Calculated properties

Crystal  Space group  System  Theory  Remark  Highest optical phonon frequency at Γ [1/cm]
BaMgAsBr  P4/nmm, #129  (110) biaxial strain, ε = -2%  PET-OMAD-S (machine-learned potential)  without LO-TO splitting  272